DFT (r2SCAN) gives ZnZrNb2O8 [P2] a F_vib including zero-point energy at 50 K of 67 meV atom⁻¹, a F_vib including zero-point energy at 100 K of 66 meV atom⁻¹, a F_vib including zero-point energy at 200 K of 57 meV atom⁻¹, a F_vib including zero-point energy at 298 K of 41 meV atom⁻¹, a F_vib including zero-point energy at 600 K of -45 meV atom⁻¹ and a F_vib including zero-point energy at 1000 K of -213 meV atom⁻¹.
r²SCAN+U+rVV10 predicts that MnC4H4O4·4H2O [P-1] has a F_vib including zero-point energy at 50 K of 204 meV atom⁻¹, a F_vib including zero-point energy at 100 K of 202 meV atom⁻¹, a F_vib including zero-point energy at 200 K of 196 meV atom⁻¹, a F_vib including zero-point energy at 298 K of 186 meV atom⁻¹, a F_vib including zero-point energy at 600 K of 132 meV atom⁻¹ and a F_vib including zero-point energy at 1000 K of 22 meV atom⁻¹.